With r²SCAN, we obtain for La2PtCu3As4 (P-4m2) a states at the Fermi level of 0.29 per eV per atom.

Calculations on YInSe2 (R-3m) with r2SCAN+rVV10 yield a bulk over shear modulus of 1.70, a longitudinal sound speed of 3.78 km/s, a transverse sound speed of 2.17 km/s, a mean sound speed of 2.41 km/s, a Debye temperature of 236 K and a minimum lattice thermal conductivity of 0.49 W/(m K).